Computed values

Compound & Case & Theory & Remark & Alloy formation energy referenced to the corresponding Al4TeSeS2 and Ga4TeSeS2 sheets [meV atom⁻¹] \\
\hline
Al7GaTe2Se2S4 & sheet & DFT-PBEsol & doubtful: it includes the strain energy of another functional's geometry & -9.771 \\